Task: estimate the transition-state theory on r2SCAN+rVV10 result for RuO4 adsorbed on a full inhibitor layer of pivalic acid (bound by tBuCOOH + OH* → C5H9O2* + H2O; 2.8 per nm²) on non-crystalline SiO2 with 4.1 surface OH groups per square nanometer (1.45 nm² supercell) (remark: not checked against measurements; one patch of a glass that a learned potential made; the slab has a lower form; with estimated vibrations).
Answer: Arrhenius activation energy of molecular desorption at 250 °C 0.46 eV, lg(A/s⁻¹) for desorption of the undissociated molecule, T = 250 °C 15.4, log10 k_des (k_des in s⁻¹) for desorption of the intact molecule at 150 °C 9.9, log10 k_des (k_des in s⁻¹) for desorption of the intact molecule at 250 °C 11.0 and log10 k_des (k_des in s⁻¹) for desorption of the intact molecule at 350 °C 11.7